{"compound": "intermetallic Ti2OsPd", "space_group": "Pm-3m", "method": "DFT-PBE", "ΔEf [eV/atom]": -0.57}
{"compound": "sodium calcium hydride (Na2CaH4)", "space_group": "Cmmm", "method": "G₀W₀@r2SCAN", "theoretical minimum direct gap minus fundamental gap from G0W0, excluding exciton binding [eV]": 0.08}